Calculated properties

Compound & Space group & Case & Theory & Remark & E_surf [J m-2] \\
\hline
Au3In4Sb2 & Immm, No. 71 & (010) face, 7.0 Å film & mBEEF & doubtful: it includes the strain energy of another functional's geometry & 0.48 \\
Ta2WMo2 & Fmm2, No. 42 & (010) face, 9.1 Å film & PBEsol & - & 2.97 \\
V3CrMn & Cmcm, No. 63 & (001) face, 4.0 Å film & PET-OMat-S (machine-learned potential) & - & 2.83 \\
CoPt2Ni2Si4 & P3m1 & (11-20) surface, 3.9 Å film & r²SCAN+rVV10 & - & 1.79 \\
MgCd2S2Te & P3m1 & (11-20) surface, 6.4 Å film & r²SCAN+D4+SOC & doubtful: it includes the strain energy of another functional's geometry & 0.47 \\
RuPt2Ni2Al5 & P4mm, No. 99 & (110) face, 8.5 Å film & HSEsol+SOC & doubtful: it includes the strain energy of another functional's geometry & 1.80 \\
Hf5NbRu4 & P4/mmm & (110) surface, 9.1 Å film & r²SCAN+rVV10 & - & 2.63 \\
Nb2CN & P63/mmc & (11-20) surface, 6.2 Å film & HSE06 & doubtful: it includes the strain energy of another functional's geometry & 2.38 \\
Mg3NiIn3Ge2 & P-62m & (10-10) surface, 18.8 Å film & r²SCAN+rVV10 & - & 0.79 \\
PtNi3 & R-3m & (10-10) surface, 5.3 Å film & HSE06 & doubtful: it includes the strain energy of another functional's geometry & 1.80 \\
ScRu2CoGa4 & R-3m & (11-20) surface, 4.2 Å film & HSE06 & doubtful: it includes the strain energy of another functional's geometry & 1.07 \\
LaRhSn2 & Cmcm & (001) surface, 6.9 Å film & r²SCAN+SOC & doubtful: it includes the strain energy of another functional's geometry & 1.00 \\
Ir3Si2 & P-3m1, No. 164 & (11-20) face, 7.9 Å film & r²SCAN & - & 2.36 \\
Ti2Ag3 & P4/nmm, No. 129 & (110) face, 9.4 Å film & rMS-RPBEl & doubtful: it includes the strain energy of another functional's geometry & 1.31 \\
FeCo3Ni2 & C2/m, No. 12 & (100) face, 10.4 Å film & MEAM (force field) & - & 2.02 \\
Co2PdAl3 & P4/mmm, No. 123 & (110) face, 4.0 Å film & r²SCAN & - & 1.93 \\
Mn3IrSi & P2_13, No. 198 & (001) face, 12.5 Å film & GAM & doubtful: it includes the strain energy of another functional's geometry & 2.24 \\
Ru3Pt2Ag & Cm, No. 8 & (010) face, 4.1 Å film & HSE06 & doubtful: it includes the strain energy of another functional's geometry & 2.17 \\
SrZnGa2 & Cmcm & (001) surface, 13.4 Å film & PBEsol & - & 0.47 \\
Sc5Ir4In & P4/mmm, No. 123 & (110) face, 8.8 Å film & PET-OMAD-S (machine-learned potential) & - & 1.69 \\
NaRhF6 & Fm-3m, No. 225 & (001) face, 4.2 Å film & SevenNet-l3i5 (machine-learned potential) & - & 0.12 \\
Ca5S4Se & C2/m & (110) surface, 7.6 Å film & LDA & doubtful: it includes the strain energy of another functional's geometry & 1.15 \\
HgGeSb2 & I-42d, No. 122 & (110) face, 6.7 Å film & MACE-MPA-0 (machine-learned potential) & - & 0.27 \\
IrCo2 & P-6m2, No. 187 & (11-20) face, 3.9 Å film & r²SCAN & not the ground state; doubtful & 2.60 \\
Nb4Ru & C2/m, No. 12 & (110) face, 12.7 Å film & HSE03+SOC & doubtful: it includes the strain energy of another functional's geometry & 2.74 \\
MgHfZn & P4/nmm, No. 129 & (100) face, 9.6 Å film & MACE-MPA-0 (machine-learned potential) & - & 1.26 \\
ilmenite-type ZnSnO3 & R-3 & (10-11) surface, 8.7 Å film & r²SCAN & - & 1.88 \\
Mn6Co5Ga & Cmmm & (010) surface, 18.1 Å film & HSE06 & doubtful: it includes the strain energy of another functional's geometry & 1.69 \\
Na3Ba3As2Bi & P-62m & (10-10) surface, 21.2 Å film & PBEsol & - & 0.54 \\
Zr2NbBi & P4/mmm, No. 123 & (110) face, 10.4 Å film & MACE-MPA-0 (machine-learned potential) & - & 1.14 \\
Hg5SeTe4 & I-4, No. 82 & (100) face, 15.3 Å film & LDA & doubtful: it includes the strain energy of another functional's geometry & 0.40 \\
BaTiO3 & P21/m & (001) surface, 12.6 Å film & vdW-DF2 & doubtful: it includes the strain energy of another functional's geometry & 0.44 \\